First-principles data

We ran r²SCAN+rVV10 on C8H4N2S2 (P2_1/c, no. 14) (pressure: 4 GPa) and found that its hole effective mass (harmonic mean over directions) is 1.701 m_0.